Computed values

According to ωB97M-V//ωB97X-D3(BJ), the gas-phase dissociative ionization e⁻ + NbO2(OH) → NbO2 + OH⁺ + 2 e⁻ (remark: not checked against measurements) has a thermochemical threshold at 0 K of 17.99 eV.

At the B2GP-PLYP-D3(BJ)//ωB97X-D3(BJ) level, the gas-phase EI fragmentation pathway NF$_{2}$Cl + e⁻ → NF$_{2}$ + Cl⁺ + 2e⁻ (remark: not checked against measurements) shows a thermochemical threshold at 0 K of 14.21 eV.

At the PBE0-D3(BJ)//ωB97X-D3(BJ) level, the gas-phase dissociative electron attachment e⁻ + Ga(dmae) → Ga⁻ + dmae (dmae: 2-dimethylaminoethoxo) (remark: not checked against measurements; an atom's spin-orbit lowering may be too small) shows a thermochemical threshold at 0 K of 3.87 eV.

According to ωB97M-V//ωB97X-D3(BJ), the gas-phase dissociative ionization e⁻ + SnH3(OH) → SnH3⁺ + OH + 2 e⁻ (remark: not checked against measurements) has a thermochemical threshold at 0 K of 11.38 eV.

At the CCSD(T)//ωB97X-D3(BJ) level, the gas-phase dissociative electron attachment e⁻ + Mg(NH2)(OiPr) → Mg(OiPr) + NH2⁻ (remark: not checked against measurements) shows a thermochemical threshold at 0 K of 2.85 eV.

According to ωB97M-V//ωB97X-D3(BJ), the gas-phase EI fragmentation pathway BHFCl + e⁻ → BHCl + F⁺ + 2e⁻ (remark: not checked against measurements) has a thermochemical threshold at 0 K of 24.70 eV.

According to B2GP-PLYP-D3(BJ)//ωB97X-D3(BJ), the gas-phase dissociative electron attachment e⁻ + ScEtCl2 → ScCl2 + C2H5⁻ (remark: not checked against measurements) has a thermochemical threshold at 0 K of 3.35 eV.

At the r2SCAN-D4//ωB97X-D3(BJ) level, the gas-phase dissociative ionization e⁻ + GaMe2(NH3) → GaMe(NH3) + CH3⁺ + 2 e⁻ (remark: not checked against measurements) shows a thermochemical threshold at 0 K of 11.82 eV.

According to B2GP-PLYP-D3(BJ)//ωB97X-D3(BJ), H-atom loss on electron ionization of gaseous NH$_{2}$ (products: NH⁺ + H + 2 e⁻) (remark: not checked against measurements; a ground state's spin is unsure) has a thermochemical threshold at 0 K of 17.41 eV.

According to ωB97M-V//ωB97X-D3(BJ), the gas-phase dissociative ionization e⁻ + Ta(O)Me3 → Ta(O)Me2 + CH3⁺ + 2 e⁻ (remark: not checked against measurements) has a thermochemical threshold at 0 K of 13.26 eV.

At the PBE0-D3(BJ)//ωB97X-D3(BJ) level, the reaction InH(OH)(g) + e⁻ → In(OH)(g) + H⁻(g) (remark: not checked against measurements) shows a thermochemical threshold at 0 K of 0.30 eV.

At the CCSD(T)//ωB97X-D3(BJ) level, ion-pair production in the gas phase (e + GeFI$_{3}$ → GeFI$_{2}$⁺ + I⁻ + e) (remark: not checked against measurements) shows a thermochemical threshold at 0 K of 7.46 eV.

At the B2GP-PLYP-D3(BJ)//ωB97X-D3(BJ) level, the gas-phase dissociative electron attachment e⁻ + SiCl2(NHtBu) → SiCl2⁻ + NHtBu (remark: not checked against measurements) shows a thermochemical threshold at 0 K of 1.45 eV.

At the CCSD(T)//ωB97X-D3(BJ) level, the gas-phase dissociative electron attachment e⁻ + NsBu2 → CH3CH2CH(CH3)N⁻ + CH3CHCH2CH3 (parent molecule: di-sec-butylaminyl radical) (remark: not checked against measurements) shows a thermochemical threshold at 0 K of 2.82 eV.

According to PBE0-D3(BJ)//ωB97X-D3(BJ), ion-pair production in the gas phase (e + TeO$_{2}$Br → TeOBr⁺ + O⁻ + e) (remark: not checked against measurements) has a thermochemical threshold at 0 K of 10.07 eV.

According to CCSD(T)//ωB97X-D3(BJ), the gas-phase ion-pair formation e⁻ + HfMe(OMe) → Hf(OMe)⁺ + CH3⁻ + e⁻ (remark: not checked against measurements; spin-contaminated) has a thermochemical threshold at 0 K of 9.02 eV.